Computed values

With r2SCAN, we obtain for Ag interstitial in a-Zr2Al2O7 (q = +1 e, averaged over the simulation cells) (remark: not checked against measurements; a learned potential made the glass) a diffusion barrier for 10 Å of travel starting at the global-minimum site of 2.37 eV.